Computed values

hydrogen interstitial (H_i) in low-density amorphous InGaZnO$_{4}$, density 5.24 g/cc, number of atoms: 168, sample index: 5, Fermi level: CBM, reference: ½H$_{2}$ by DD-PBE0 (remark: a learned potential made the glass; not checked against measurements) => site-minimum formation energy, charge +1 -0.41 eV, energy of formation at the most favourable site (charge -1, only the hydride included at -1) -0.02 eV, ΔE$_{f}$ of OH adjacent to two trapped electrons at its lowest-energy site (q = -1) -0.62 eV